Calculations on a surface Ru atom (bonded to 9 Ru, and to Sn of the adsorbate; level with the adsorbate-free surface's top heavy atom; one of 2 alike) beside intact adsorbed Sn(NMe2)4 on bare Ru(0001) (coverage 0.99 per nm²) with r²SCAN ΔSCF on r²SCAN+rVV10 geometries (remark: its lab check passed, but had no case like this; partly dissociated, with a bond stretched by over 18%; at best metastable, as a reacted form is lower) yield an EB(Ru 3d5/2) (EF = 0, calibrated to one experimental line) of 279.54 eV, a Ru 3d5/2 relative binding energy (substrate line set to zero) of -0.45 eV, an initial-state part of BE(Ru 3d5/2) − BE(substrate Ru 3d5/2) of -0.41 eV and a final-state contribution to the Ru 3d5/2 core-level shift relative to the substrate peak of -0.04 eV. Calculations on a surface Ru atom (bonded to 6 Al and 4 Ru, and to Cl of the adsorbate; level with the adsorbate-free surface's top heavy atom; one of 4 alike) beside intact adsorbed TiCl4 on bare RuAl(110) surface (coverage = 1.00/nm2) with PBEsol ΔSCF on r²SCAN+rVV10 geometries (remark: its lab check passed, but had no case like this; partly dissociated, with a bond stretched by over 18%; its calibration, in a metal, may not carry over; at best metastable, as a reacted form is lower) yield an EB(Ru 3d5/2) (EF = 0, calibrated to one experimental line) of 278.64 eV.